First-principles data

V_Ge near the interface of Si0.75Ge0.25 grown pseudomorphically on Si(001) (3.4 Å deep in Si0.75Ge0.25 from interface 1, site coordinated by 2 Ge and 2 Si) was studied in HSE06 hybrid DFT (remark: one site in one model; shallow levels aren't counted; includes a wider rearrangement of the stack), where its stable charge state at the VBM of Si0.75Ge0.25 equals 0.00 e and its favored charge state under n-type-limit conditions, EF = EC of Si0.75Ge0.25 equals -2 e. Within TASK, a Si dangling bond (back-bonded to two Ge and one Si) near the HfO2/SiO2/Si0.75Ge0.25(001) interface with Si0.75Ge0.25 strained to Si (0.6 Å into the Si0.75Ge0.25 from interface 4, lower (001) face of Si0.75Ge0.25 against SiO2) (remark: one site in one model; shallow levels aren't counted) is found to have a stable charge state at the VBM of Si0.75Ge0.25 of 0.00 e and a favored charge state under n-type-limit conditions, EF = EC of Si0.75Ge0.25 of -1 e. Within HSE06 hybrid DFT, interstitial H at the interface between SiO2 and Si0.75Ge0.25(110) strained to the Si lattice (0.1 Å into the Si0.75Ge0.25 from interface 2, bonded to 1 O at charge +1, bonded to 1 Si at charge -1) (remark: one site in one model; shallow levels aren't counted; its depth differs with its charge) is found to have a stable charge state at the VBM of Si0.75Ge0.25 of 1 e and a favored charge state under n-type-limit conditions, EF = EC of Si0.75Ge0.25 of -1 e.